Calculations on Ni2Hf3Si3 (space group No. 63) (-1% biaxial strain parallel to (001)) with PBE yield a density of states within about 0.4 eV of the Fermi level of 0.495 states/eV per atom, an energy relative to the unstrained cell of 3.551 meV/atom and a mean in-plane stress, positive in tension of -3.465 GPa.

With PBEsol, we obtain for AlSc2Y3N6 (space group No. 156) (P3m1 site ordering, fraction of unlike pairs = 7%) a density of states within about 0.4 eV of the Fermi level of 0.039 states/eV per atom.

Calculations on PtSn2TiS8 (space group No. 10) (-2.25% uniaxial deformation along [100], cell otherwise fixed) with LDA yield a density of states within about 0.4 eV of the Fermi level of 0.185 states/eV per atom.

With GFN1-xTB (tight binding), we obtain for W6ZnSiSe6 (space group P-6) (at 9 GPa) a density of states within about 0.4 eV of the Fermi level of 0.264 states/eV per atom.

With rev-vdW-DF2, we obtain for ordered PtS0.5Se1.5 (space group No. 11) a density of states within about 0.4 eV of the Fermi level of 0.287 states/eV per atom and an energy relative to the P2/m order of -1.337 meV/atom.

With PBEsol, we obtain for Ti6ZrN7 (space group No. 12) (+0.75% biaxial strain parallel to (001)) a density of states within about 0.4 eV of the Fermi level of 0.410 states/eV per atom, an energy relative to the unstrained cell of 1.966 meV/atom and a mean in-plane stress, positive in tension of 4.516 GPa.

Calculations on Mo2WN3 (space group No. 194) with r2SCAN yield a density of states within about 0.4 eV of the Fermi level of 0.448 states/eV per atom and an energy relative to the P-6m2 order of -2.835 meV/atom.

With LDA, we obtain for SnNiSe (space group No. 198) (-3% biaxial strain parallel to (111)) a density of states within about 0.4 eV of the Fermi level of 0.356 states/eV per atom.